Calculated properties

LDA predicts that ordered Hf0.5Zr0.5O2 [P-4m2] has a formation energy of -3.82 eV/atom.

PBEsol gives MgPbO2 [P4/nmm] (+1.6% uniaxial strain along [001]) a lattice constant a of 3.976 Å, a lattice constant c of 9.249 Å, a density of 5.984 g/cm³, a mean distance to the nearest neighbour of 2.155 Å, a shortest distance from Mg to its first shell of neighbours of 1.989 Å and a longest distance from Mg to its first shell of neighbours of 1.989 Å.

PW91 gives EuNi2As2 [I4/mmm] (remark: doubtful) a density of states within about 0.2 eV of the Fermi level of 0.900 states/eV per atom and a spin polarisation near the Fermi level of 43.86 %.

PBE+D3(BJ) gives ordered WS1.5Te0.5 [Imm2] ((010) biaxial strain, ε = +1.2%) a longest distance from W to its first shell of neighbours of 2.721 Å and a strain normal to the (010) plane of -0.430 %.

PBE+D3(BJ) gives SnSTe [P21/m] (+2% biaxial strain in the (010) plane) a volume of 27.2 Å³/atom.

r²SCAN+SOC predicts that GePb2C2 [R3m] (at 1.5 GPa) has a density of states within about 0.2 eV of the Fermi level of 0.321 states/eV per atom.

GW (G₀W₀@PBE) predicts that Ba2SnTiO6 [Fm-3m] has a calculated band gap of 4.26 eV.

MACE-MPA-0 (machine-learned potential) predicts that InAgBrI [P3m1] (remark: doubtful: it includes the strain energy of another functional's geometry) has a formation energy of -0.48 eV/atom.

PBE+D3(BJ) predicts that Lu2Bi2AsCl [P3m1] (pressure: 3 GPa) has a volume of 25.7 Å³/atom.

PBE gives a freestanding sheet of BiSbTe3 a calculated smallest direct gap of 1.023 eV.

r²SCAN predicts that Zn4InScO7 [P63/mmc] has a volume of 12.4 Å³/atom.

MACE-MPA-0 (machine-learned potential) gives LaAl2BO6 [R32] a volume of 10.3 Å³/atom.

PBEsol predicts that CoPtPdNi [Pm] ((001) biaxial strain, ε = -1%) has a longest distance from Ni to its first shell of neighbours of 2.701 Å and a strain normal to the (001) plane of 1.195 %.

PET-MAD-S 1.6 (machine-learned potential) predicts that InGaAlSb3 [P3m1] has a shear modulus (Hill average) of 24.38 GPa, a Young's modulus (Hill average) of 62.21 GPa, an elastic constant C11 of 82.42 GPa, an elastic constant C12 of 29.62 GPa, an elastic constant C13 of 25.11 GPa and an elastic constant C33 of 92.28 GPa.

SevenNet-l3i5 (machine-learned potential) gives ordered CaHf0.5Zr0.5O3 [Fm-3m] a formation energy of -3.16 eV/atom.

PBEsol predicts that ordered In0.75Ga0.25P [Pmm2] ((001) biaxial strain, ε = +1.5%) has an electron effective mass of 0.06 m_e.